[r2SCAN+rVV10] silver plutonium iodide (Ag2PuI6) in No. 146: net spin moment = 0.4 μB per atom
[r2SCAN] L12 Pd3Pt: net spin moment = 0.4 μB per atom
[r2SCAN] Sc6Mg2CN in Fm-3m: net spin moment = 0.1 μB per atom
[r2SCAN] Hf2FeNi9 in P4/mmm: net spin moment = 0.5 μB per atom
[r2SCAN] CrMn2NiN in P-4m2: net spin moment = 0.0 μB per atom
[r2SCAN+U] strontium iron americium oxide (SrFe2AmO6) in No. 31: net spin moment = 0.5 μB per atom
[r2SCAN+U+rVV10] thallium chromium bromide (Tl4CrBr7) in No. 12: net spin moment = 0.3 μB per atom
[r2SCAN] La3CuGa2 intermetallic in No. 62: net spin moment = 0.0 μB per atom
[r2SCAN] TlCrOsO6 in P312: net spin moment = 0.0 μB per atom
[r2SCAN] Tl2Cu3(SeO3)6 in No. 2: net spin moment = 0.0 μB per atom
[r2SCAN] TiNiGa intermetallic in No. 187: net spin moment = 0.3 μB per atom
[r2SCAN] Sc3CoAg in Fmmm: net spin moment = 0.0 μB per atom
[r2SCAN] Li4YNp3Se8 in R-3m: net spin moment = 0.8 μB per atom
[r2SCAN+U] thallium cadmium iron fluoride (Tl3CdFe2F9) in No. 5: net spin moment = 0.0 μB per atom
[r2SCAN] Hf5Co4Ru intermetallic in No. 123: net spin moment = 0.4 μB per atom
[r2SCAN] potassium copper cadmium fluoride (K2Cu3CdF12) in No. 166: net spin moment = 0.1 μB per atom
[r2SCAN+U+rVV10] rubidium vanadium chloride (Rb3V2Cl9) in No. 194: net spin moment = 0.3 μB per atom
[r2SCAN] TiMnSb in P4/nmm: net spin moment = 0.0 μB per atom
[r2SCAN+U] calcium copper nickel fluoride (CaCuNiF6) in No. 102: net spin moment = 0.0 μB per atom
[r2SCAN+U] lanthanum cobalt oxide (La4CoO8) in No. 15: net spin moment = 0.1 μB per atom
[r2SCAN] manganese iron silicide (MnFeSi) in No. 156: net spin moment = 0.3 μB per atom
[r2SCAN] ytterbium nickel boride (YbNi4B) in No. 191: net spin moment = 0.0 μB per atom
[r2SCAN] protactinium plutonium oxide (PaPuO6) in No. 87: net spin moment = 0.0 μB per atom
[r2SCAN+U] lithium gadolinium uranium oxide (Li4GdUO6) in No. 5: net spin moment = 0.0 μB per atom
[r2SCAN] Rh2AuIn intermetallic in No. 225: net spin moment = 0.2 μB per atom
[r2SCAN] europium rhenium oxide (Eu3ReO6) in No. 14: net spin moment = 2.2 μB per atom
[r2SCAN+rVV10] thallium yttrium neptunium telluride (Tl3Y2NpTe6) in No. 12: net spin moment = 0.0 μB per atom
[r2SCAN] Ce2GdPt3Pb3 in Amm2: net spin moment = 1.0 μB per atom
[r2SCAN+U] calcium manganese fluoride (CaMnF4) in No. 140: net spin moment = 0.0 μB per atom
[r2SCAN+U] zinc vanadium oxide (Zn2VO4) in No. 74: net spin moment = 0.0 μB per atom
[r2SCAN] lanthanum rhodium platinum phosphide (LaRhPtP2) in No. 129: net spin moment = 0.0 μB per atom
[r2SCAN] ordered Hf0.5Ti0.5Pd in No. 123: net spin moment = 0.0 μB per atom